Calculated properties

formula	case	functional	remark	ΔE_elec of reaction [eV]	Gibbs free energy change at 200 °C for gaseous reactants and products each at 1 bar [eV]	Gibbs free energy change at 300 °C for gaseous reactants and products each at 1 bar [eV]	Gibbs free energy change at 400 °C for gaseous reactants and products each at 1 bar [eV]
reaction Ni(CH2CHCH2)Cp(g) + 3 CH3CH(CH3)OH(g) → Ni(s) + 3 CH3C(CH3)O(g) + 8/3 CH3CHCH2(g)	-	RPBE//rev-vdW-DF2	this method missed its lab check, putting depositions too far uphill	-0.76	-2.72	-3.09	-3.45
the reaction 10 Ti(CH3)Cl3(g) + 2 SiHCl3(g) + 4 H2(g) → TiSi2(s) + 9 TiCl4(g) + 10 CH4(g)	-	optB88-vdW//rev-vdW-DF2	this method missed its lab check, putting depositions too far uphill	-10.54	-10.13	-10.23	-10.29
reaction 1/2 [CoCl2]2(g) + 5/2 SiH4(g) → CoSi2(s) + 1/2 SiCl4(g) + 5 H2(g)	-	r2SCAN+rVV10//rev-vdW-DF2	this method missed its lab check, putting depositions too far uphill	-3.48	-4.54	-4.73	-4.94
reaction Ni(CH2CHCH2)Cp(g) → Ni(s) + 11/2 C(s) + 5/2 CH4(g)	-	optB88-vdW//rev-vdW-DF2	this method missed its lab check, putting depositions too far uphill	-4.50	-5.22	-5.36	-5.49
reaction 1/4 ZrSi2(s) + SiH3Cl(g) → 3/2 Si(s) + 1/4 ZrCl4(g) + 3/2 H2(g)	-	r2SCAN+rVV10//rev-vdW-DF2	this method missed its lab check, putting depositions too far uphill	-0.33	-0.69	-0.75	-0.82
reaction 12/5 Ti5Si3(s) + Ti(CH3)Cl3(g) → 9/5 Ti5Si4(s) + 3/2 TiCl2(s) + 3/2 TiH2(s) + TiC(s)	-	rev-vdW-DF2	this method missed its lab check, putting depositions too far uphill	-3.57	-2.24	-1.94	-1.65
the reaction 9 Cu(acac)2(g) + 18 [Al(CH3)2Cl]2(g) → Cu9Al4(s) + 18 Al(acac)Cl2(g) + 14 Al(CH3)3(g) + 30 CH3(g)	acac: acetylacetonate	rev-vdW-DF2	this method missed its lab check, putting depositions too far uphill	30.07	1.96	-3.14	-8.15
reaction 2 NiCp2(g) + 3 AlI3(g) + 13/2 H2(g) → Ni2Al3(s) + 4 CpH(g) + 9 HI(g)	-	RPBE//rev-vdW-DF2	this method missed its lab check, putting depositions too far uphill	3.15	2.06	1.82	1.59
reaction 18/5 CuAl(s) + Al(C2H5)3(g) → 2/5 Cu9Al4(s) + 3/4 Al4C3(s) + 15/4 CH4(g)	-	r2SCAN+rVV10//rev-vdW-DF2	this method missed its lab check, putting depositions too far uphill	-2.96	-4.48	-4.74	-5.01
reaction Rh(CH2CHCH2)3(g) + AlH(CH3)2(g) → RhAl(s) + 11/3 CH3CHCH2(g)	-	rev-vdW-DF2	this method missed its lab check, putting depositions too far uphill	-3.98	-5.10	-5.35	-5.60
the reaction 5 TiCpCl3(g) + 31/2 Si2H6(g) → Ti5Si3(s) + 5 cyclo[CH(SiH3)CHCHCHCH](g) + 15/2 SiCl2(g) + 8 H2(g) + 31/2 SiH4(g)	-	RPBE//rev-vdW-DF2	this method missed its lab check, putting depositions too far uphill	14.38	4.56	2.74	0.96
reaction 2 Ru(Me-amd)2(CO)2(g) + Si3H8(g) → Ru2Si3(s) + 4 CH3NCCH2(g) + 4 HCN(g) + 4 CO(g) + 10 H2(g)	Me-amd: N,N'-dimethylacetamidinate	r2SCAN+rVV10//rev-vdW-DF2	this method missed its lab check, putting depositions too far uphill	15.69	0.92	-1.66	-4.26